DFT results

At the DFT-r2SCAN level, HfRhBi [F-43m] shows an average electronic dielectric constant of 18.46.